Simulation summary

1. Mo-doped Zn2SnO4 (P4122), 12.5% Mo_Sn, 1.5×10²¹ cm⁻³, periodic dopants in charge state q = 0, undoped lattice parameters from r2SCAN, w/o SOC: LAK on r2SCAN geometries (remark: not checked against measurements) atom-projected weight of Mo at the conduction band edge E_C 1.7 %, energy of the minority-spin conduction band edge relative to the majority-spin edge 0.021 eV